Simulation summary

Formula & Space group & System & Method & Workfunction [eV] \\
\hline
VSn2S4Se2 & C2/m & sheet, 2 layers & LDA & 5.98 \\